First-principles data

## cubic In<sub>2</sub>O<sub>3</sub>, V<sub>In</sub>–N<sub>O</sub> pair, charge +1, spin 1/2, on the In site with 6 O at a mean 2.19 Å, about C1 symmetry, nucleus: O with 1 N at 1.36 Å and 2 In at 2.30 to 2.33 Å, 1.36 Å from the atom with the most spin, mean of 2 alike
DD-PBE0 on HSE06 geometries results
remark: this charge is never the stable one
¹⁷O isotropic hyperfine coupling constant: -13.3 MHz
anisotropic part b of the ¹⁷O hyperfine interaction (A∥ = a<sub>iso</sub> + 2b): -21.6 MHz
¹⁷O quadrupolar coupling constant C<sub>Q</sub>: -11.1 MHz
net unpaired spin inside the atomic Voronoi polyhedron: 0.118 electrons

## OH-terminated α-cristobalite SiO<sub>2</sub>(101), 4.9 single SiOH/nm², reaction O-H* + Ni(iPr-amd)2 → O-Ni(iPr-amd)* + HiPr-amd (first ligand exchange; iPr-amd = N,N'-diisopropylacetamidinato), cell cross-section 1.63 nm² parallel to the surface
rev-vdW-DF2//r²SCAN+rVV10 results
remark: not checked against measurements
E<sub>ads</sub> before reaction (negative = bound): -1.91 eV
reaction energy from separated reactants to separated products: -0.48 eV
reaction energy from separated reactants to separated products, best site found: -0.47 eV

## Ni3Si [Pm-3m], interstitial Cl, under 1 bar each of HCl and H2, if no compound forms
RPBE on rescaled r²SCAN geometries results
remark: not checked against measurements; the small cell strains the interstitial, raising its energy
common logarithm of the equilibrium Cl-to-host atom ratio in solid solution at 100 °C: -100.1
common logarithm of the equilibrium Cl-to-host atom ratio in solid solution at 400 °C: -57.4
common logarithm of the equilibrium Cl-to-host atom ratio in solid solution at 800 °C: -37.5

## TiSi [Pnma], Ga<sub>i</sub> migration, axes b < c < a
r2SCAN results
Bader charge of Ga in the lowest-energy configuration: -0.64 e
magnetic moment of Ga in the lowest-energy state: 0 Bohr magnetons
relaxation volume Ω<sub>rel</sub> of the lowest-energy state: 20.3 Å³
shortest Ga–Si interatomic distance in the most stable configuration: 2.35 Å
shortest Ga–Ti interatomic distance in the most stable configuration: 2.59 Å

## a-In-Ga-O (cation ratio In:Ga = 1:2), O atom (of a hydroxyl; neighbours Ga at 1.87 Å (which has 5 O), In at 2.18 Å (6 O); H at 0.984 Å; 0.98 Å from the defect) at interstitial H (charge +1; as a hydroxyl; nearest metals Ga at 2.5 Å, Ga at 2.6 Å, In at 2.7 Å, Ga at 2.7 Å and In at 2.9 Å), 1 eV broadening, energies calibrated against the measured ZnO peak
LAK with a full core hole on r²SCAN geometries results
remark: not checked against measurements; a learned potential made the glass; includes a lasting rearrangement of the glass
X-ray absorption cross-section σ at O K-edge peak 1 of 4: 0.72 Mb
cross section at the 2nd of 4 maxima in the O K-edge NEXAFS: 0.78 Mb
O K-edge NEXAFS cross section at the 3rd of 4 maxima: 1.24 Mb
peak absorption cross section σ<sub>peak</sub> at the oxygen K edge (4th peak out of 4): 0.68 Mb

## AlAs, Ag<sub>i</sub> migration, path: the lowest for long-range travel, charge +1
HSE06 results
remark: a rival form or path lies close; not checked against measurements
lowest principal component of the activation elastic dipole tensor, transition state minus the orientation average of the ground state (positive if the crystal expands): -0.3 eV
intermediate principal value of the saddle-point elastic dipole tensor relative to the orientation-averaged ground state (positive = expansive): 3.3 eV
max. principal value of the migration dipole tensor, transition state minus orientational average of the ground state (> 0 for expansion): 3.3 eV

## elementary step RhCl(CO)<sub>2</sub>* → RhCl(CO)* + CO* on Rh(211) at an O precoverage of 7.5 nm⁻², 1.07 nm² of surface per periodic cell
r²SCAN+rVV10//rev-vdW-DF2 results
remark: the same calculation in rev-vdW-DF2 missed its lab check on clean surfaces' barriers; the barrier may be too high, as the path starts above the reactants' lowest state; the layer rearranges into a higher form than its reference, and a lower one may exist; the slab's lower magnetic state isn't used
E<sub>TS</sub> relative to the gas-phase reactant: -2.88 eV
E<sub>TS</sub>(covered) − E<sub>TS</sub>(clean), both relative to the gas phase: 1.99 eV

## GaN, V<sub>Ga</sub>–O<sub>N</sub> pair, spin-polarized, total moment 1 μB at charge state -1 and 0 μB at charge state -2
r2SCAN results
remark: such barriers missed their lab check, and real ones can be far lower
classical activation energy for electron capture at charge -1, from the CC diagram: 0.10 eV
activation barrier for capture of an electron at charge -1, Marcus model: 0.20 eV

## Si(100)-(2×1), with one Cl on each dimer atom, one impact of a neutral 25 eV Xe atom, incident along the normal, on a line that passes 1.91 Å from Si 1.2 Å below the top and 0.14 Å from Si 2.5 Å below the top, slab at 0 K, depths below the host's highest atom, negative above it
r²SCAN molecular dynamics results
remark: one trajectory, not a mean
substrate kinetic energy E<sub>k</sub> at 67.8 fs: 2.25 eV
substrate kinetic energy E<sub>k</sub> at 79.7 fs: 2.21 eV
substrate kinetic energy E<sub>k</sub> at 95.3 fs: 2.88 eV
substrate kinetic energy E<sub>k</sub> at 134.3 fs: 7.80 eV
substrate kinetic energy E<sub>k</sub> at 282.7 fs: 5.62 eV
substrate kinetic energy E<sub>k</sub> at 408.7 fs: 5.05 eV

## a-InGaZnO (In:Ga:Zn = 3:2:1), In atom (bonded to 6 O at 2.07 to 2.41 Å), sample 8, generated by quenching, no defect introduced
r²SCAN with semicore states results
remark: such values missed their lab check, which had only other elements; a learned potential made the glass; the sign means little, as η is near 1
QCC C_Q for In-115: 215 MHz

## reaction Ir(EtCp)(cod)(g) + 1/2 CH3OH(g) → Ir(s) + cod(g) + EtCpH(g) + 1/2 HCHO(g), EtCpH: 1-ethylcyclopentadiene, cod: 1,5-cyclooctadiene
optB88-vdW//rev-vdW-DF2 results
remark: this method missed its lab check, putting depositions too far uphill
ZPE-uncorrected reaction energy (electronic energies only): 0.39 eV
reaction free energy ΔG(T = 200 °C, p<sub>i</sub> = 1 bar for each gas): -0.68 eV
reaction free energy ΔG(T = 300 °C, p<sub>i</sub> = 1 bar for each gas): -0.88 eV
reaction free energy ΔG(T = 400 °C, p<sub>i</sub> = 1 bar for each gas): -1.08 eV

## gaseous CoCp(CO)(NMe3), name: carbonyl(cyclopentadienyl)(trimethylamine)cobalt
ωB97M-V//ωB97X-D3(BJ) results
remark: a ground state's spin is unsure
Co 3d character of the orbital vacated on vertical ionization: 46 %
C 2p character of the orbital vacated on vertical ionization: 37 %
N 2p character of the orbital vacated on vertical ionization: 6 %
C 2s character of the orbital vacated on vertical ionization: 4 %
root-mean-square radius of the orbital emptied on vertical ionisation: 1.8 Å

## Ta<sub>2</sub>N [P-31m], S<sub>i</sub> migration, stable site: S in place of N, N pushed out, fastest path inside the (001) plane, 1 bar partial pressure of both H<sub>2</sub>S and H<sub>2</sub>, dilute, no compound forming
PBEsol + harmonic transition-state theory on rescaled r²SCAN geometries and vibrations results
remark: not checked against measurements; the lowest interstitial has a host atom off its site, which may take a high barrier to reach; in the undisturbed crystal it would dissolve less, bind to vacancies more strongly and perhaps move faster; one saddle of the network is mostly a move of host atoms, with an assumed prefactor; reaching this path from the most stable site may cost more
log₁₀ of the permeability Φ (atoms m⁻¹ s⁻¹) at 100 °C: -42.8
log₁₀ of the permeability Φ (atoms m⁻¹ s⁻¹) at 400 °C: -15.1
log₁₀ of the permeability Φ (atoms m⁻¹ s⁻¹) at 800 °C: -2.1

## monoclinic ZrO<sub>2</sub>, Li<sub>Zr</sub> center, charge -2, spin 1/2, about C1 symmetry, nucleus: O with 3 Zr at 2.03 to 2.18 Å, 2.85 Å from the atom with the most spin
DD-PBE0 on HSE06 geometries results
remark: this charge is never the stable one
¹⁷O isotropic hyperfine coupling constant: -5.47 MHz
anisotropic part b of the ¹⁷O hyperfine interaction (A∥ = a<sub>iso</sub> + 2b): -5.96 MHz
¹⁷O quadrupolar coupling constant C<sub>Q</sub>: -0.94 MHz
net unpaired spin inside the atomic Voronoi polyhedron: 0.033 electrons

## ordered Hf<sub>0.5</sub>Zr<sub>0.5</sub>O<sub>2</sub> [Pc], V<sub>O</sub>–Ta<sub>Hf</sub> pair, polar orthorhombic phase, Hf and Zr in alternate (001) planes, charge 0, spin 1/2, on the O site with 2 Hf and 2 Zr at a mean 2.19 Å, about C1 symmetry, nucleus: Zr with 6 O at 2.07 to 2.21 Å, 3.32 Å from the atom with the most spin
DD-PBE0 on HSE06 geometries results
remark: hardly checked against measurements for such a metal; the isotropic part is numerically unsure by about 3 MHz; the isotropic part lacks core polarization
isotropic hyperfine parameter a for zirconium-91: 11.4 MHz

## beta-Ga2O3 [C2/m], S on O's site next to a vacancy of Ga, charge -3, on the Ga site with 4 O at 1.84 to 1.87 Å, the Ga site with 4 O at 1.84 to 1.87 Å, the Ga site with 4 O at 1.84 to 1.87 Å and the O site with 3 Ga at 1.84 to 1.94 Å
r2SCAN results
net atomic charge from Bader analysis for one Ga atom 1.0 Å from the center of the defect: 2.00 e
⟨q<sub>Bader</sub>⟩ over 3 O atoms at 1.6 Å from the defect centre: -1.32 e
net atomic charge from Bader analysis for one Ga atom 2.4 Å from the center of the defect: 1.96 e
net atomic charge from Bader analysis for one O atom 2.5 Å from the center of the defect: -1.29 e
⟨q<sub>Bader</sub>⟩ over 2 O atoms at 2.6 Å from the defect centre: -1.30 e
net atomic charge from Bader analysis for one O atom 2.8 Å from the center of the defect: -1.33 e